{"compound": "MgYZn2Pb", "space_group": "I-4m2", "method": "DFT (PBEsol)", "N(E) within ~0.2 eV of EF [states/eV per atom]": 0.248, "Hill shear modulus [GPa]": 37.02, "E_Hill [GPa]": 93.09, "elastic stiffness constant C11 [GPa]": 103.8, "elastic stiffness constant C12 [GPa]": 48.15, "elastic stiffness constant C13 [GPa]": 37.69}
{"compound": "Ca2FeCo3Si4", "space_group": "C222", "method": "PBEsol+SOC", "N(E) within ~0.4 eV of EF [states/eV per atom]": 0.570}